Simulation summary

Cl absorbed interstitially just beneath the Ti₅Si₃(0001) surface with Si/Ti termination, 2.1 Cl nm⁻², minimum-energy site for 2.15 Å ≤ depth ≤ 4.3 Å by rev-vdW-DF2 => frequency ν of the softest of the three localized Cl modes with the host held fixed 303 cm⁻¹, frequency ν of the second stiffest of the three localized Cl modes with the host held fixed 311 cm⁻¹, Cl vib. freq. (fixed host, max. of 3 modes) 312 cm⁻¹
one chlorine atom introduced into the amorphous Ru₇₂B₂₈ structure, one cell, ground-state site, nearest neighbors Ru at 2.30, 2.30, 2.32, 2.33, 2.49 and 2.85 Å by r²SCAN (remark: a most stable site has a host atom moved to another place, and a lower one may have been missed; a learned potential made the glass) => frequency of the lowest of three localized Cl vibrations with the host held fixed 295 cm⁻¹, median of the three chlorine vibration frequencies in the frozen-host approximation 308 cm⁻¹, ω_max of the three Cl vibrational modes in the frozen-host approximation 344 cm⁻¹